DFT results

HSE06 on r²SCAN geometries predicts that a Zn atom (neighbours O at 1.90, 1.97 and 2.10 Å; H at 1.62 Å; nearest metal Zn at 2.83 Å; 1.62 Å from the defect) at an O vacancy holding two H (charge 0; as two H on metals; the missing O was bonded to 3 Zn; nearest metals Zn at 1.6 Å, Zn at 2.1 Å, Zn at 2.3 Å, Zn at 3.1 Å and In at 3.7 Å) in melt-quenched amorphous InGaZnO4 (quench rate 270 K/ps) (remark: such values missed their lab check; a learned potential made the glass) has a ⁶⁷Zn quadrupolar coupling constant C_Q of 20.5 MHz and an EFG tensor asymmetry of 0.26.